When KNbO3 (P4mm, tetragonal) (-1.5% [001] uniaxial strain) is calculated with PET-MAD-S 1.6 (machine-learned potential), the lowest zone-center optical phonon frequency (negative if imaginary) is -146.5 1/cm.

When spinel CdIn2O4 (Fd-3m) (+2% biaxial strain in the (110) plane) is calculated with DFT-PBEsol, the lowest zone-center optical phonon frequency (negative if imaginary) is 78.46 1/cm.

When 1T-HfS2 (under 2 GPa) is calculated with rev-vdW-DF2, the lowest zone-center optical phonon frequency (negative if imaginary) is 155.2 1/cm, the lattice thermal conductivity at 300 K, averaged over x, y and z is 13.97 W/m·K, the basal-plane (⊥ c) lattice thermal conductivity at T = 300 K is 18.30 W/m·K, the κL along the c axis at 300 K is 5.304 W/m·K and the Tr(κL)/3 at 300 K with zero isotopic mass variance is 14.11 W/m·K.

We ran DFT-HSE06 on TaW2Mo3 (P4/mmm) and found that its lowest zone-center optical phonon frequency (negative if imaginary) is 95.07 1/cm.